Computed values

Within r2SCAN+rVV10, Nb,N-codoped t-ZrO$_2$ (P42/nmc) with 6.25% Nb on the cation sublattice and 3.12% N on the anion sublattice (fully relaxed Zr$_{30}$Nb$_2$O$_{62}$N$_2$ supercell, one special quasi-random structure) is found to have a mean interatomic distance from N to its bonded neighbors of 2.020 Å.